NaYMgWO₆ (space group P2₁, no. 4), T/K = 600; r²SCAN; phonon frequency below which 50% of the heat is carried 59 cm⁻¹; phonon frequency below which 90% of the heat is carried 167 cm⁻¹
CaBi₂RuO₆ (space group C2, no. 5); r2SCAN and HSE06; longitudinal e_max 7.89 C/m²; hydrostatic piezoelectric strain coefficient (magnitude) 109 pC/N; largest squared thickness coupling factor 57.0 %; maximum effective transverse piezoelectric coefficient e31,f 8.55 C/m²; largest energy harvesting figure of merit e31,f²/ε 90.2 GPa
Sr₂RhIrO₈ (space group P1̄, no. 2); r²SCAN; rms displacement of Ir along the a axis at 298 K 0.081 Å; √⟨u_b²⟩ of Ir at 298 K 0.056 Å; u_rms of Ir along c at 298 K 0.074 Å; rms displacement of O along the a axis at 298 K 0.113 Å; √⟨u_b²⟩ of O at 298 K 0.089 Å; u_rms of O along c at 298 K 0.099 Å
BaPd₂S₄ (space group P2₁/m, no. 11); r²SCAN; highest infrared-active longitudinal optical mode frequency 476 cm⁻¹
Sr₂Cu₂O₅ (space group Pbam, no. 55), Sr 3d XPS peak, reference: strontium, in space group 225; r²SCAN; binding energy relative to the Fermi level 130.53 eV; chemical shift of the core level -3.67 eV; core-level shift excluding final-state screening -4.79 eV; final-state contribution to the CLS 1.11 eV
Mg₂CoF₆ (space group R3, no. 146), T/K = 600; r2SCAN+U; median free path ℓ of the phonons that carry heat 13 nm; median velocity of the phonons responsible for heat conduction 3.0 km s⁻¹; τ_median of heat-conducting phonons 3.8 ps
Ba₃Lu₄O₉ (space group R3, no. 146), mobile holes (h⁺); r2SCAN+SOC (remark: The holes are so heavy that they may hop rather than move in bands, which the calculation assumes); thermoelectric power at 900 K and a carrier density of 1e+18 cm⁻³ 834 uV/K; thermoelectric power at 900 K and a carrier density of 1e+19 cm⁻³ 636 uV/K; thermoelectric power at 900 K and a carrier density of 1e+20 cm⁻³ 437 uV/K; thermoelectric power at 900 K and a carrier density of 1e+21 cm⁻³ 239 uV/K
strontium indium oxide (SrIn₂O₄) (space group Fd3̄m, no. 227); r²SCAN; lattice vibrational free energy at 50 K 55 meV atom⁻¹; lattice vibrational free energy at 100 K 53 meV atom⁻¹; lattice vibrational free energy at 200 K 41 meV atom⁻¹; lattice vibrational free energy at 298 K 22 meV atom⁻¹; lattice vibrational free energy at 600 K -77 meV atom⁻¹; lattice vibrational free energy at 1000 K -265 meV atom⁻¹